DFT results

With r2SCAN+rVV10, we obtain for the bcc Na(110)/monoclinic Pb₂O₃(10-1) interface (remark: this method failed a lab check: work of separation) a work of separation of 2.09 J/m².

Calculations on R-3m PtTe(0001) on I4/mcm SrS2(112) with r2SCAN+rVV10 (remark: this method failed a lab check: work of separation) yield a work of separation of 0.488 J/m².

With r2SCAN+rVV10, we obtain for F-43m CdSe(111)A on P63/mmc MoSe2(0001) a work of separation of 0.204 J/m², a shortest distance across of 3.18 Å and an interface dipole of -0.118 eV.

With r2SCAN+rVV10, we obtain for Fm-3m Ag(111) on Fddd TiGe2(001), fit 2 a work of separation of 2.09 J/m², a shortest distance across of 2.75 Å and a contact potential of 0.623 eV.

With r2SCAN+rVV10, we obtain for the rhombohedral Ti₅Al₂C₃(0001)/orthorhombic Bi₂S₃(100) interface (remark: this method failed a lab check: work of separation) a work of separation of 3.06 J/m².

Calculations on rhombohedral SrZrN₂(10-14) covered by rhombohedral Ni₃S₂(01-12), lattice match 2 with r2SCAN+rVV10 with HSE06 band edges (remark: this method failed a lab check: a barrier's change between two metals on one substrate) yield an electron barrier of 0.200 eV and a hole barrier of 0.947 eV.

With DFT (r2SCAN), we obtain for B solute in Cu at 450 K a free energy of segregation to grain boundaries of -1.50 eV, a segregation energy at the deepest site of -1.69 eV and a volume added per dissolved atom of 10.3 Å³.

With r2SCAN+rVV10, we obtain for the cubic TiN(100)/trigonal La₂O₂Se(0001) interface (remark: this method failed a lab check: work of separation) a work of separation of 1.17 J/m².

Calculations on the rhombohedral Ni₃Se₂(10-11)/monoclinic TaAs₂(20-1) interface with r2SCAN+rVV10 yield a work of separation of 1.21 J/m², a shortest distance across of 2.32 Å and a contact potential of -0.520 eV.

Calculations on the MAX-phase Ti₂AlN(0001)/rhombohedral ZnGeO₃(0001) interface with r2SCAN+rVV10 (remark: this method failed a lab check: work of separation) yield a work of separation of 2.24 J/m².

With r2SCAN+rVV10 with HSE06 band edges, we obtain for cubic SiC₂N₄(110) covered by tetragonal Mo₅Si₃(110), lattice match 2 (remark: this method failed a lab check: a barrier's change between two metals on one substrate) an electron barrier of 3.18 eV and a hole barrier of 2.38 eV.

Calculations on the tetragonal PdSe(001)/tetragonal SrHBr(001) heterointerface with r2SCAN+rVV10 with HSE06 band edges yield a valence offset (film less substrate) of 1.57 eV and a conduction offset (film less substrate) of -2.30 eV.

Calculations on Fddd TiGe2(111) on Pnnm FeP2(010) with r2SCAN+rVV10 (remark: this method failed a lab check: work of separation) yield a work of separation of 1.76 J/m².

Calculations on the tetragonal CsAgO(110)/tetragonal SnO₂(100) heterointerface with r2SCAN+rVV10 with HSE06 band edges yield a valence offset (film less substrate) of 2.54 eV and a conduction offset (film less substrate) of 2.42 eV.

Calculations on cubic InP(110) covered by cubic AuZn(100) with r2SCAN+rVV10 with HSE06 band edges (remark: this method failed a lab check: a barrier's change between two metals on one substrate) yield an electron barrier of 0.552 eV and a hole barrier of 0.830 eV.

Calculations on the hexagonal Pd₂Si(0001)/orthorhombic AlInN₂(010) [wurtzite (10-10)] interface with r2SCAN+rVV10 yield a shortest distance across of 1.76 Å and an interface dipole of 0.273 eV.